{"compound": "Ge", "space_group": "Fd-3m, No. 227", "system": "(111) cleavage through a layer of substitutional P on Ge sites, 1.79 P atoms/nm² (1 per 4 primitive surface cells), charge-neutral supercell, cleaved between atomic layers 2.46 Å apart", "method": "r2SCAN+rVV10 on r2SCAN geometries", "remark": "not checked against measurements; less certain, as the guest may lift the face's reconstruction", "change in the relaxed work of separation per P atom (its segregation energy from the crystal to the new surface, negative if it embrittles) [eV]": -1.29, "relative change in the relaxed work of separation (from the pure crystal's) [%]": -14.3, "relaxed work of separation (both faces together) [J/m²]": 2.22}
{"compound": "Si", "space_group": "Fd-3m, No. 227", "system": "(111) cleavage through a layer of substitutional P on Si sites, 7.8 P atoms/nm² (1 per primitive in-plane cell), charge-neutral supercell, cleaved between atomic layers 2.36 Å apart", "method": "r2SCAN+rVV10 on r2SCAN geometries", "remark": "not checked against measurements", "change in the relaxed work of separation per P atom (its segregation energy from the crystal to the new surface, negative if it embrittles) [eV]": -1.50, "relative change in the relaxed work of separation (from the pure crystal's) [%]": -55.2, "relaxed work of separation (both faces together) [J/m²]": 1.523}